First-principles data

We ran r2SCAN meta-GGA on GaAl3P2Sb2 (P-4m2) (remark: doubtful) and found that its low-frequency dielectric constant is 11.6.